Simulation summary

Compound & Symmetry & System & Method & Electronic density of states near the Fermi level (within about 0.2 eV) [states/eV per atom] \\
\hline
WTaSe$_{4}$ & Pmmn & two-dimensional structure, number of layers: 1 & PBE+D3(BJ) & 0.566 \\